Computed values

Compound  Symmetry  System  Theory  Work function Φ [eV]
Co3Mn2Si(10-12) surface  P6_3/mmc  -  r2SCAN  4.09
Cr4AlGeC2  P-6m2  (0001) surface  r2SCAN  5.17
MnRu3Y2(10-10) surface  P6_3/mmc  -  r2SCAN  3.15
TiV5(201) surface  C2/m  -  r2SCAN  3.71